Calculated properties

Task: estimate the r²SCAN on r²SCAN+rVV10 geometries result for the reaction Si-O + HBr → Si-Br + H-O of one molecule with one Si-O bond in BPSG oxide with atomic ratios B/Si = 3/14 and P/Si = 2/14 (simulation cell Si28B6P4O75) (representative scissile bond of 1.61 Å, attacked Si center 4-fold coordinated by O, departing O 2-fold by Si with a bond angle of 150°) (remark: not checked against measurements; the glass is a bond-switching model).
Answer: initial-state energy (molecule next to the bond) referenced to the free gas and the bare glass -0.05 eV

Q: What does PBE0-D3(BJ) on r²SCAN+rVV10 geometries give for the reaction Si-O + HCl → Si-Cl + H-O of one molecule with one Si-O bond in amorphous SiOₓ with x = 1.75 (modelled as Si40O70) (at one 1.62 Å bond picked as typical, with the attacked Si bonded to 4 O, and the leaving O to 2 Si at an angle of 127° to the bond) (remark: not checked against measurements; the glass is a bond-switching model)?
A: The initial-state energy (molecule next to the bond) referenced to the free gas and the bare glass is -0.22 eV.

Q: What does r²SCAN+rVV10 give for the reaction Si-O + H2 → Si-H + H-O of one molecule with one Si-O bond in amorphous La2Si2O7 (at one 1.61 Å bond picked as typical, with the attacked Si bonded to 4 O, and the leaving O to 1 Si and 2 La at angles of 95° and 139° to the bond) (remark: not checked against measurements; a learned potential made the glass; the search is unsure in glasses with a metal)?
A: The initial-state energy (molecule next to the bond) referenced to the free gas and the bare glass is 0.30 eV.

Q: What does PBE0-D3(BJ) on r²SCAN+rVV10 geometries give for the reaction W-O + NH3 → W-NH2 + H-O of one molecule with one W-O bond in amorphous WO3 network (typical W–O site, d = 1.7 Å, attacked W coordinated by 5 O, leaving O coordinated by 1 W) (remark: not checked against measurements; a learned potential made the glass; its cells are open ones, with large voids; the search is unsure in glasses with a metal)?
A: The initial-state energy (molecule next to the bond) referenced to the free gas and the bare glass is -1.25 eV.

Task: estimate the PBE0-D3(BJ) on r²SCAN+rVV10 geometries result for the reaction Si-O + HBr → Si-Br + H-O of one molecule with one Si-O bond in organosilicate glass (SiCOH) with one methyl group to three Si (modelled as Si30C10O55H30) (at one 1.62 Å bond picked for a low transition state, with the attacked Si bonded to 4 O, and the leaving O to 2 Si at an angle of 122° to the bond) (remark: not checked against measurements; the glass is a bond-switching model).
Answer: initial-state energy (molecule next to the bond) referenced to the free gas and the bare glass -0.48 eV

Task: estimate the PBE0-D3(BJ) on r²SCAN+rVV10 geometries result for the reaction Si-H + CH3OH → Si-OCH3 + H2 of one molecule with one Si-H bond in hydrogenated amorphous silicon, with 10% H (modelled as H12Si108) (at one 1.49 Å bond picked for a low product, with the attacked Si bonded to 1 H and 3 Si, and the leaving H to 1 Si) (remark: not checked against measurements; a learned potential made the glass; some cells of the glass have a lower form).
Answer: initial-state energy (molecule next to the bond) referenced to the free gas and the bare glass -0.23 eV

Task: estimate the r²SCAN+rVV10 result for the reaction Si-O + CH3OH → Si-OCH3 + H-O of one molecule with one Si-O bond in hybrid organosilica glass (SiCOH) with CH2 substituted for one in four bridging oxygens (simulation cell Si32C16O48H32) (one bond chosen as representative, 1.62 Å long, coordination 3 O + 1 C at the attacked Si and 2 Si at the leaving O, angle at that O 133°) (remark: not checked against measurements; the glass is a bond-switching model).
Answer: initial-state energy (molecule next to the bond) referenced to the free gas and the bare glass -0.70 eV

Q: What does r²SCAN on r²SCAN+rVV10 geometries give for the reaction Y-O + NH3 → Y-NH2 + H-O of one molecule with one Y-O bond in amorphous Y2O3 network (at one 2.12 Å bond chosen for a low-lying TS, where the attacked Y has 5 O neighbors and the leaving O has 4 Y, at 96°, 98° and 160° to the bond) (remark: not checked against measurements; a learned potential made the glass; other bonds change too; the search is unsure in glasses with a metal)?
A: The initial-state energy (molecule next to the bond) referenced to the free gas and the bare glass is 0.04 eV.

Q: What does r²SCAN on r²SCAN+rVV10 geometries give for the reaction Si-Si + H2S → Si-SH + H-Si of one molecule with one Si-Si bond in amorphous hydrogenated silicon carbide (a-SiC:H) containing 42 at.% hydrogen (Si40C44H60 model) (at one 2.39 Å bond picked for a low product, with the attacked Si bonded to 2 C and 2 Si, and the leaving Si to 1 H, 2 C and 1 Si at angles of 98°, 116° and 116° to the bond) (remark: not checked against measurements; the glass is a bond-switching model)?
A: The initial-state energy (molecule next to the bond) referenced to the free gas and the bare glass is 0.65 eV.

Q: What does PBE0-D3(BJ) on r²SCAN+rVV10 geometries give for the reaction In-O + NH3 → In-NH2 + H-O of one molecule with one In-O bond in amorphous In2O3 network (at one 2.21 Å bond chosen for a low-lying TS, where the attacked In has 5 O neighbors and the leaving O has 4 In, at 86°, 94° and 146° to the bond) (remark: not checked against measurements; a learned potential made the glass; other bonds change too; the search is unsure in glasses with a metal; counted from a lower form of the glass)?
A: The initial-state energy (molecule next to the bond) referenced to the free gas and the bare glass is 0.19 eV.

Q: What does PBE0-D3(BJ) on r²SCAN+rVV10 geometries give for the reaction Si-O + NH3 → Si-NH2 + H-O of one molecule with one Si-O bond in amorphous Y2Si2O7 network (for cleavage of one 1.65 Å bond chosen for its low final-state energy, with attack on Si bound to 4 O and the leaving O bridging 1 Si and 2 Y at 92° and 122° to the cleaved bond) (remark: not checked against measurements; a learned potential made the glass; other bonds change too; the search is unsure in glasses with a metal)?
A: The initial-state energy (molecule next to the bond) referenced to the free gas and the bare glass is 0.96 eV.

Q: What does r²SCAN on r²SCAN+rVV10 geometries give for the reaction Zr-O + H2 → Zr-H + H-O of one molecule with one Zr-O bond in amorphous Zr2Al2O7 network (for cleavage of one 2 Å bond chosen for its low final-state energy, with attack on Zr bound to 6 O and the leaving O bridging 3 Zr at 103° and 126° to the cleaved bond) (remark: not checked against measurements; a learned potential made the glass; other bonds change too; the search is unsure in glasses with a metal)?
A: The initial-state energy (molecule next to the bond) referenced to the free gas and the bare glass is 0.75 eV.

Q: What does r²SCAN+rVV10 give for the reaction Si-N + HBr → Si-Br + H-N of one molecule with one Si-N bond in amorphous Si4O5N2 network (for one 1.62 Å Si–N bond chosen for its low-energy transition state, attacked Si coordinated by 4 N, leaving N by 2 Si, Si–N–Si angle 142°) (remark: not checked against measurements; a learned potential made the glass)?
A: The initial-state energy (molecule next to the bond) referenced to the free gas and the bare glass is -0.43 eV.

Task: estimate the PBE0-D3(BJ) on r²SCAN+rVV10 geometries result for the reaction Si-H + HCl → Si-Cl + H2 of one molecule with one Si-H bond in silicon-rich hydrogenated amorphous silicon nitride (SiN:H) with 13% H (modelled as Si52N56H16) (at one 1.48 Å bond picked as typical, with the attacked Si bonded to 1 H and 3 N, and the leaving H to 1 Si) (remark: not checked against measurements; the glass is a bond-switching model).
Answer: initial-state energy (molecule next to the bond) referenced to the free gas and the bare glass -0.50 eV

Task: estimate the rev-vdW-DF2 on r²SCAN+rVV10 geometries result for the reaction Ga-O + H2S → Ga-SH + H-O of one molecule with one Ga-O bond in amorphous Ga2O3 network (at a typical 2.01 Å bond making Ga–O–Ga angles of 107° and 131°, target Ga bonded to 6 O, leaving O to 3 Ga) (remark: not checked against measurements; a learned potential made the glass; other bonds change too; the search is unsure in glasses with a metal).
Answer: initial-state energy (molecule next to the bond) referenced to the free gas and the bare glass 2.51 eV

Q: What does rev-vdW-DF2 on r²SCAN+rVV10 geometries give for the reaction Hf-O + CH3OH → Hf-OCH3 + H-O of one molecule with one Hf-O bond in amorphous HfSiO4 network (at one 1.98 Å bond in a linkage with Hf–O–Si angle 142°, chosen for a low saddle-point energy, nearest neighbours 6 O for the attacked Hf and 1 Si plus 1 Hf for the leaving O) (remark: not checked against measurements; a learned potential made the glass; other bonds change too; the search is unsure in glasses with a metal)?
A: The initial-state energy (molecule next to the bond) referenced to the free gas and the bare glass is -0.69 eV.

Q: What does rev-vdW-DF2 on r²SCAN+rVV10 geometries give for the reaction Hf-O + H2 → Hf-H + H-O of one molecule with one Hf-O bond in amorphous HfAl2O5 (at one 2 Å bond picked as typical, with the attacked Hf bonded to 7 O, and the leaving O to 1 Al and 2 Hf at angles of 103° and 121° to the bond) (remark: not checked against measurements; a learned potential made the glass; the search is unsure in glasses with a metal)?
A: The initial-state energy (molecule next to the bond) referenced to the free gas and the bare glass is 0.89 eV.

Q: What does PBE0-D3(BJ) on r²SCAN+rVV10 geometries give for the reaction Si-CH3 + H2S → Si-SH + CH4 of one molecule with one Si-CH3 bond in organosilicate glass (SiCOH) with one methyl group to each Si (modelled as Si22C22O33H66) (at one 1.84 Å bond picked as typical, with the attacked Si bonded to O at 1.63, O at 1.63, O at 1.63 and C at 1.84 Å, and the leaving C to 3 H and 1 Si at angles of 111°, 111° and 111° to the bond) (remark: not checked against measurements; the glass is a bond-switching model)?
A: The initial-state energy (molecule next to the bond) referenced to the free gas and the bare glass is -0.08 eV.

Task: estimate the r²SCAN+rVV10 result for the reaction Si-CH3 + CH3OH → Si-OCH3 + CH4 of one molecule with one Si-CH3 bond in p-OSG (SiCOH) with 2 CH3 per 3 Si (cell composition Si27C18O45H54) (for one representative 1.84 Å Si–C bond, attacked Si coordinated by 3 O and 1 C, leaving C by 3 H and 1 Si, at 111°, 111° and 111° to the breaking bond) (remark: not checked against measurements; the glass is a bond-switching model).
Answer: initial-state energy (molecule next to the bond) referenced to the free gas and the bare glass -0.48 eV

Task: estimate the PBE0-D3(BJ) on r²SCAN+rVV10 geometries result for the reaction Sr-O + NH3 → Sr-NH2 + H-O of one molecule with one Sr-O bond in amorphous SrTiO3 network (one site picked for a low TS, d(Sr–O) = 2.41 Å, CN(attacked Sr) = 7 O, CN(leaving O) = 2 Ti + 1 Sr, angles to the bond at O = 106°, 159°) (remark: not checked against measurements; a learned potential made the glass; other bonds change too; the search is unsure in glasses with a metal).
Answer: initial-state energy (molecule next to the bond) referenced to the free gas and the bare glass -0.36 eV

Q: What does r²SCAN on r²SCAN+rVV10 geometries give for the reaction Ge-Se + HF → Ge-F + H-Se of one molecule with one Ge-Se bond in amorphous GeSe (at one 2.55 Å bond picked for a low transition state, with the attacked Ge bonded to 2 Se, and the leaving Se to 2 Ge at an angle of 107° to the bond) (remark: not checked against measurements; a learned potential made the glass)?
A: The initial-state energy (molecule next to the bond) referenced to the free gas and the bare glass is -0.21 eV.

Q: What does r²SCAN+rVV10 give for the reaction Si-N + HBr → Si-Br + H-N of one molecule with one Si-N bond in amorphous SiOCN with 11% H (modelled as Si40O40N18C10H14) (at one 1.69 Å bond picked for a low transition state, with the attacked Si bonded to 2 O and 2 N, and the leaving N to 1 H and 2 Si at angles of 117° and 135° to the bond) (remark: not checked against measurements; the glass is a bond-switching model)?
A: The initial-state energy (molecule next to the bond) referenced to the free gas and the bare glass is -0.47 eV.

Q: What does rev-vdW-DF2 on r²SCAN+rVV10 geometries give for the reaction Ge-Se + HF → Ge-F + H-Se of one molecule with one Ge-Se bond in amorphous GeSe2 network (representative scissile bond of 2.38 Å, attacked Ge center 4-fold coordinated by Se, departing Se 2-fold by Ge with a bond angle of 80°) (remark: not checked against measurements; a learned potential made the glass)?
A: The initial-state energy (molecule next to the bond) referenced to the free gas and the bare glass is -0.33 eV.

Q: What does r²SCAN+rVV10 give for the reaction Si-N + CH3OH → Si-OCH3 + H-N of one molecule with one Si-N bond in amorphous SiBCN with 8% H (modelled as Si28B24N54C8H10) (at one 1.77 Å bond picked for a low transition state, with the attacked Si bonded to 3 N and 1 C, and the leaving N to 1 H, 1 B and 1 Si at angles of 108° and 146° to the bond) (remark: not checked against measurements; the glass is a bond-switching model; other bonds change too; this glass's gap and easiest reactions may be those of defects)?
A: The initial-state energy (molecule next to the bond) referenced to the free gas and the bare glass is -0.32 eV.

Q: What does r²SCAN on r²SCAN+rVV10 geometries give for the reaction Si-O + NH3 → Si-NH2 + H-O of one molecule with one Si-O bond in borosilicate glass (Si30B8O72 model, Si:B = 15:4) (representative scissile bond of 1.61 Å, attacked Si center 4-fold coordinated by O, departing O 2-fold by Si with a bond angle of 153°) (remark: not checked against measurements; the glass is a bond-switching model; other bonds change too)?
A: The initial-state energy (molecule next to the bond) referenced to the free gas and the bare glass is -0.46 eV.

Task: estimate the r²SCAN+rVV10 result for the reaction Si-O + H2S → Si-SH + H-O of one molecule with one Si-O bond in phosphosilicate glass with one P to eight Si (modelled as Si32P4O74) (at one 1.63 Å bond picked for a low transition state, with the attacked Si bonded to 4 O, and the leaving O to 2 Si at an angle of 127° to the bond) (remark: not checked against measurements; the glass is a bond-switching model).
Answer: initial-state energy (molecule next to the bond) referenced to the free gas and the bare glass -0.33 eV

Task: estimate the rev-vdW-DF2 on r²SCAN+rVV10 geometries result for the reaction Si-O + CH3OH → Si-OCH3 + H-O of one molecule with one Si-O bond in amorphous Si2N2O (at one 1.64 Å bond picked as typical, with the attacked Si bonded to 1 O and 3 N, and the leaving O to 2 Si at an angle of 114° to the bond) (remark: not checked against measurements; a learned potential made the glass; other bonds change too).
Answer: initial-state energy (molecule next to the bond) referenced to the free gas and the bare glass 1.74 eV

Q: What does rev-vdW-DF2 on r²SCAN+rVV10 geometries give for the reaction Si-O + HF → Si-F + H-O of one molecule with one Si-O bond in amorphous CaMgSi2O6 (at one 1.62 Å bond picked for a low transition state, with the attacked Si bonded to 4 O, and the leaving O to 1 Si and 2 Mg at angles of 110° and 120° to the bond) (remark: not checked against measurements; a learned potential made the glass; other bonds change too; the search is unsure in glasses with a metal)?
A: The initial-state energy (molecule next to the bond) referenced to the free gas and the bare glass is -0.41 eV.

Task: estimate the r²SCAN+rVV10 result for the reaction Si-N + HCl → Si-Cl + H-N of one molecule with one Si-N bond in hydrogenated amorphous silicon carbonitride (SiCN:H) with 21% H (modelled as Si46N32C26H28) (at one 1.79 Å bond picked for a low product, with the attacked Si bonded to 1 H and 3 N, and the leaving N to 3 Si at angles of 89° and 120° to the bond) (remark: not checked against measurements; the glass is a bond-switching model; this glass's gap and easiest reactions may be those of defects).
Answer: initial-state energy (molecule next to the bond) referenced to the free gas and the bare glass -0.58 eV

Q: What does PBE0-D3(BJ) on r²SCAN+rVV10 geometries give for the reaction Al-O + HBr → Al-Br + H-O of one molecule with one Al-O bond in amorphous Al3O3N network (a single 1.76 Å bond taken as typical, Al under attack has 2 Al–O and 2 Al–N bonds, leaving O bridges 3 Al with angles of 93° and 137° to the attacked bond) (remark: not checked against measurements; a learned potential made the glass; other bonds change too; the search is unsure in glasses with a metal)?
A: The initial-state energy (molecule next to the bond) referenced to the free gas and the bare glass is 4.09 eV.

Q: What does rev-vdW-DF2 on r²SCAN+rVV10 geometries give for the reaction Si-O + H2 → Si-H + H-O of one molecule with one Si-O bond in ordinary-density a-SiO2 constructed with a bond-switching algorithm (for one 1.62 Å Si–O bond chosen for its low-energy transition state, attacked Si coordinated by 4 O, leaving O by 2 Si, Si–O–Si angle 122°) (remark: not checked against measurements; the glass is a bond-switching model)?
A: The initial-state energy (molecule next to the bond) referenced to the free gas and the bare glass is -0.09 eV.